First-principles data

crystal  symmetry  case  method  remark  result
IrNi5Zn4  P4/mmm  (101) surface, 5.2 Å film  r2SCAN  doubtful: the cells may differ in a second way, such as a distortion that only some of them made, so their differences needn't come from the stated change  surface energy γ 2.07 J/m2
SrPbGeSe4  Ama2, orthorhombic  -  PBEsol  -  excess enthalpy over a mechanical mixture of Ama2 Sr2GeSe4 and Ama2 Pb2GeSe4 -10.62 meV per atom
MgZn2O3  Pmn21, orthorhombic  neutral magnesium monovacancy, pure-element reservoirs, 48-atom supercell  mBEEF  doubtful: it includes the strain energy of another functional's geometry  formation enthalpy 8.66 eV
La2Cu4As2P  C2221  -  r2SCAN+SOC  -  density of states within about 0.4 eV of the Fermi energy 0.431 states/eV per atom
Cd4ZrSc3Bi4  I-42m, tetragonal  -  r2SCAN  -  atomic volume 26.2 Å³/atom
beta-USi2  -  (11-20) face, film thickness 8.0 Å  r2SCAN  -  net magnetic moment μ 0.83 μB/atom
ZrTi2Sn2S10  P3m1  N substituting for S (site 6 of 10), 1 in 30  r2SCAN+rVV10  -  total spin magnetic moment of the cell 1 μ_B; maximum local spin moment 0.729 μ_B
TlInTiF6  Cm, monoclinic  -  r2SCAN  -  reciprocal of the direction-averaged inverse hole effective mass 2.270 mₑ
MgCd2S2Te  P3m1  (11-20) surface, 10.6 Å film  HSE06  -  calculated lowest direct band-gap energy E_dir 2.116 eV
Sr2Mg6Sn3  P-62m, hexagonal  (10-10) face, film thickness 14.9 Å  PBEsol  -  E_vac − EF 3.43 eV
Ba2Nb2O7  P21  Na substituting for Ba (12-fold site), 1 in 8  HSE06  -  calculated maximum gap around the Fermi energy 3.694 eV; calculated electronic gap between occupied and empty levels 0.000 eV; total spin magnetic moment of the cell 1 μ_B; maximum local spin moment 0.100 μ_B
FrCsKNbO4  I-4, tetragonal  -  vdW-DF-cx  doubtful: the cell and its end members may not have kept one structure  excess enthalpy over a mechanical mixture of I-42m FrK2NbO4 and I-42m FrCs2NbO4 -0.593 meV per atom
Ta2Rh3  Fdd2, orthorhombic  (010) face, film thickness 13.1 Å  r2SCAN  -  surface energy γ 2.89 J/m2
Mg2ZrIr3  Cmmm, orthorhombic  -  BEEF-vdW  -  atomic volume 16.2 Å³/atom
CsPb2Cl5  Immm, orthorhombic  (100) face, film thickness 8.7 Å  r2SCAN  -  surface energy γ 0.19 J/m2
Ti  C2/m  Ta substituting for Ti (site 1 of 2), 1 in 36  r2SCAN+SOC  -  density of states within about 0.4 eV of the Fermi energy 1.263 states/eV per atom
MnFe7  Cmmm  -  r2SCAN  -  net magnetic moment μ 2.80 μB/atom
Ca4Sn3GeN8  R-3m  neutral He interstitial, 32-atom cell  r2SCAN  -  maximum change in position of a host atom 0.126 Å
CdZn3O4  P21, monoclinic  arsenic atom occupying an oxygen lattice site (site 1 of 4), 1 out of 16  HSE06  -  calculated electronic gap between occupied and empty levels 0.787 eV; total spin magnetic moment of the cell 1 μ_B; maximum local spin moment 0.324 μ_B
Pt2NiCuAl6  Cm, monoclinic  -  PBEsol  -  atomic volume 15.0 Å³/atom
La3B2N4  Immm, orthorhombic  (100) face, film thickness 3.6 Å  HSE06  doubtful: it includes the strain energy of another functional's geometry  surface energy γ 0.94 J/m2
Ti4Fe  I4/m, tetragonal  (100) face, film thickness 14.1 Å  MS-PBEl  -  calculated E_gap 0.00 eV
La2W2O9  P-1, triclinic  cadmium atom occupying a lanthanum lattice site (site 2 of 2), 1 out of 4  rev-vdW-DF2  -  total spin magnetic moment of the cell 0.999 μ_B; maximum local spin moment 0.386 μ_B
TaSn3Te4S2Se2  Pm, monoclinic  -  r2SCAN  -  density of states within about 0.4 eV of the Fermi energy 0.282 states/eV per atom